Calculated properties

We ran r2SCAN+rVV10 on Na2SmAcTe4 (P2/m) and found that its hole mass (normal to the bc plane) is 0.54 m_e, its hole mass (along c) is 1.5 m_e and its hole mass (along b) is 1.5 m_e. We ran r2SCAN+rVV10 on C16H28N2NiO8 (#2) and found that its hole mass (at 4° from c) is 9.5 m_e and its hole mass (at 4° from the normal to the bc plane) is 19 m_e. When C8H17NO2 (#4) is calculated with r2SCAN+rVV10, the hole mass (along a) is 5.3 m_e and the hole mass (along b) is 14 m_e. When Ba3As2 (barium arsenide) (#167) is calculated with r2SCAN+rVV10, the hole mass (in the ab plane) is 1.8 m_e and the hole mass (along c) is 2.0 m_e. We ran r2SCAN+U+rVV10 on YMnCl6 (#5) and found that its hole mass (at 10° from [101]) is 1.0 m_e, its hole mass (along b) is 2.4 m_e and its hole mass (at 8° from [10−1]) is 23 m_e. When Tl4Dy3ErS8 (R-3m) is calculated with r2SCAN+rVV10, the hole mass (in the ab plane) is 0.61 m_e and the hole mass (along c) is 0.20 m_e. We ran r2SCAN+rVV10 on KInP2S7 (#5) and found that its hole mass (along b) is 0.93 m_e, its hole mass (at 14° from the normal to the bc plane) is 1.9 m_e and its hole mass (at 14° from c) is 6.7 m_e. When Sr2PbTiO6 (#14) is calculated with DFT-r2SCAN, the hole mass (at 15° from a) is 2.8 m_e, the hole mass (along b) is 2.9 m_e and the hole mass (at 15° from the normal to the ab plane) is 3.4 m_e. When Rb2KMg2H7 (#139) is calculated with DFT-r2SCAN, the hole mass (in the ab plane) is 0.88 m_e. When C17H11Cl2N3Zn (P-1) is calculated with r2SCAN+rVV10, the hole mass (at 6° from a) is 3.9 m_e, the hole mass (at 24° from the normal to the ac plane) is 24 m_e and the hole mass (at 9° from [1−1−1]) is 45 m_e. When ScCmSe3 (#63) is calculated with DFT-r2SCAN, the hole mass (along c) is 0.26 m_e, the hole mass (along a) is 0.94 m_e and the hole mass (along b) is 1.1 m_e. When C15H16INO (P-1) is calculated with r2SCAN+rVV10, the hole mass (at 14° from the normal to the ac plane) is 6.1 m_e, the hole mass (at 23° from [1−1−1]) is 8.6 m_e and the hole mass (at 8° from [101]) is 34 m_e. We ran r2SCAN+rVV10 on C19H13ClO2 (#4) and found that its hole mass (along b) is 3.2 m_e and its hole mass (at 2° from a) is 5.3 m_e. We ran r2SCAN+rVV10 on C10H7N3 (#2) and found that its hole mass (at 3° from a) is 0.81 m_e, its hole mass (at 15° from [1−1−1]) is 25 m_e and its hole mass (at 6° from [01−1]) is 39 m_e. We ran r2SCAN+rVV10 on Fr4USe4 (#121) and found that its hole mass (in the ab plane) is 19 m_e. We ran DFT-r2SCAN on BaBeUN3 (P21/m) and found that its hole mass (at 3° from the normal to the ab plane) is 23 m_e and its hole mass (at 3° from a) is 36 m_e. We ran DFT-r2SCAN on stannite copper iron tin sulfide and found that its hole mass (in the ab plane) is 1.0 m_e. We ran r2SCAN+rVV10 on MnMoSe4 (#187) and found that its hole mass (in the ab plane) is 0.91 m_e and its hole mass (along c) is 4.5 m_e. When Fe2AlO4 (#119) is calculated with r2SCAN+U, the hole mass (in the ab plane) is 1.7 m_e. When CsSi2BO6 (I41/acd) is calculated with DFT-r2SCAN, the hole mass (in the ab plane) is 5.5 m_e and the hole mass (along c) is 4.0 m_e. We ran r2SCAN+U on AlTi2O4 (#82) and found that its hole mass (in the ab plane) is 8.0 m_e and its hole mass (along c) is 30 m_e. We ran DFT-r2SCAN on KAl3Si3O10(OH)2 (Cc) and found that its hole mass (along a) is 8.5 m_e and its hole mass (along b) is 29 m_e. When 12R-K2LiAlF6 is calculated with DFT-r2SCAN, the hole mass (in the ab plane) is 6.3 m_e and the hole mass (along c) is 41 m_e. When Sr4GeAs4 (P42/nmc) is calculated with r2SCAN+rVV10, the hole mass (in the ab plane) is 0.65 m_e and the hole mass (along c) is 2.5 m_e.